Calculated properties

formula  symmetry  system  functional  remark  surface energy [J/m2]
trigonal Y₇In₂CN₄  P3̄m1, #164  (0001) face  DFT-r2SCAN  -  1.24
CaZn2  P63/mmc  (10-10) surface  DFT-r2SCAN  -  0.77
monoclinic Ba₂Te₇O₁₆  C2, #5  (101̄) face  DFT-r2SCAN  -  0.29
orthorhombic MgB₁₂C₂  Imma, #74  (010) face  DFT-r2SCAN  may be polar  2.69
monoclinic BiNb₃O₉  Pc, #7  (001) face  DFT-r2SCAN  -  0.89
SrCaGa4  P6/mmm  (0001) surface  DFT-r2SCAN  -  1.01
triclinic (C₂H₆)(CH₄)(HCl)₂(PBrF₂)  P1̄, #2  (001) face  r2SCAN+rVV10  perhaps lowered by a distortion  0.09
TlHg3Cd3GeSb3Se12  R3  (3-1-21) surface  r2SCAN+rVV10  -  0.47
orthorhombic PbV₄O₁₂  Pbcn, #60  (101) face  DFT-r2SCAN  -  0.15
Ti₃InC₂ MAX phase  -  (101̄0) face  DFT-r2SCAN  -  2.03
monoclinic CdZr₄N₆  C2/m, #12  (101̄) face  DFT-PBEsol  -  1.16
MgZr7O15  P-1  (10-1) surface  DFT-r2SCAN  -  1.21
rhombohedral SrOs₃PtSb₁₂  R3̄, #148  (101̄1) face  DFT-r2SCAN  -  1.11
LaYTi2O5S2  P4/nmm  (001) surface  DFT-r2SCAN  -  0.26
YAlTiO5  C2/c  (100) surface  DFT-r2SCAN  -  0.91
cubic Fe₃Pt  Pm3̄n, #223  (221) face  DFT-r2SCAN  -  2.34
orthorhombic KNaAuSb  Pmmn, #59  (011) face  r2SCAN+rVV10  may be polar  0.51
Bi3O3S  P-31m  (11-21) surface  DFT-r2SCAN  perhaps lowered by a distortion  0.23
orthorhombic Cu₂CdSiS₄  Pmc2₁, #26  (110) face  DFT-r2SCAN  -  0.46
Cs2Ni2Mo3O12  P213  (100) surface  r2SCAN+U  -  0.47
cubic ScAgSn  F4̄3m, #216  (331) face  DFT-r2SCAN  -  1.36
rhombohedral Ga₃SiAs₃  R3, #146  (415̄0) face  DFT-r2SCAN  -  0.80
trigonal Sr₃Mg₂CdZn₃Sb₆  P31m, #157  (0001) face  DFT-r2SCAN  -  0.42
FeB4  Pnnm  (101) surface  DFT-r2SCAN  -  1.81
orthorhombic BaAgP₃  P2₁2₁2₁, #19  (001) face  DFT-r2SCAN  -  0.46
monoclinic ZrTe₂S  P2₁/m, #11  (101) face  r2SCAN+D4  perhaps lowered by a distortion  0.20
Mg4InGa3Sb4Se4  Pm  (11-1) surface  r2SCAN+rVV10  -  0.61
hexagonal WReSi₂  P6̄m2, #187  (112̄2) face  DFT-r2SCAN  -  2.67
SrCaIn4Sb2As2  P21/m  (100) surface  r2SCAN+rVV10  -  0.71
ZrSiO4  I41/amd  (310) surface  DFT-r2SCAN  -  1.30
monoclinic Sr₃In₄Ga₂As₆  P2/m, #10  (010) face  DFT-r2SCAN  -  0.69
ZnIn2GeN4  I-42m  (101) surface  r2SCAN+rVV10  -  2.16